* transition state of the gas-phase silylation Ru(C2H5)Cp(CO)2 + SiH4 → Ru(SiH3)Cp(CO)2 + C2H6, on the singlet surface: ωB97X-D3(BJ) absolute value of the imaginary frequency 168 cm^-1, ruthenium–hydrogen interatomic distance for the additional bond joining the reactants 1.57 Å, MBO of the extra Ru–H bond between the two reactants 0.58, total Hirshfeld charge of the reactant 1 fragment 0.06 e
* transition state of the gas-phase ligand exchange Rh(hfac)(CO)2 + Al(CH3)3 → Rh(CH3)(CO)2 + Al(hfac)(CH3)2, singlet path, step 1 of 2; hfac: hexafluoroacetylacetonate: ωB97X-D3(BJ) absolute value of the imaginary frequency 109 cm^-1, total Hirshfeld charge of the reactant 1 fragment 0.25 e
* TS(RhCl(CO) + SiH₂Cl₂ → RhH(SiHCl₂)Cl(CO), gas-phase oxidative addition), on the triplet potential energy surface, elementary step 2 of 2: ωB97X-D3(BJ) absolute value of the imaginary frequency 329 cm^-1, total Hirshfeld charge of the reactant 1 fragment 0.09 e, Nα − Nβ on the first reactant fragment 1.57
* the transition state of the gas-phase ligand exchange MoOCl4 + Al(CH3)3 → MoO(CH3)Cl3 + Al(CH3)2Cl, singlet path, step 2 of 2: ωB97X-D3(BJ) absolute value of the imaginary frequency 109 cm^-1, total Hirshfeld charge of the reactant 1 fragment 0.00 e
* the transition state of the gas-phase ligand exchange AlF3 + SiH2I2 → AlF2I + SiH2FI, singlet path: ωB97X-D3(BJ) absolute value of the imaginary frequency 133 cm^-1, total Hirshfeld charge of the reactant 1 fragment -0.16 e
* the transition state of the gas-phase abstraction ZnCl2 + SiH3 → ZnCl + SiH3Cl, doublet path: ωB97X-D3(BJ) absolute value of the imaginary frequency 193 cm^-1, zinc–silicon interatomic distance for the additional bond joining the reactants 2.58 Å, MBO of the extra Zn–Si bond between the two reactants 0.55, total Hirshfeld charge of the reactant 1 fragment -0.02 e, Nα − Nβ on the first reactant fragment 0.62
* transition state of the gas-phase ligand exchange Ru(C2H5)Cp(CO)2 + Al(CH3)3 → Ru(CH3)Cp(CO)2 + Al(C2H5)(CH3)2, step 2 of the 2-step path with 2S+1 = 1: ωB97X-D3(BJ) absolute value of the imaginary frequency 34 cm^-1, ruthenium–aluminum interatomic distance for the additional bond joining the reactants 2.62 Å, MBO of the extra Ru–Al bond between the two reactants 0.27, total Hirshfeld charge of the reactant 1 fragment 0.12 e
* TS(Ru(CH₂CHCHCH₂)(CO)₂ + HCl → RuH(CH₂CHCHCH₂)Cl(CO)₂, gas-phase oxidative addition), on the singlet surface: ωB97X-D3(BJ) absolute value of the imaginary frequency 723 cm^-1, total Hirshfeld charge of the reactant 1 fragment 0.18 e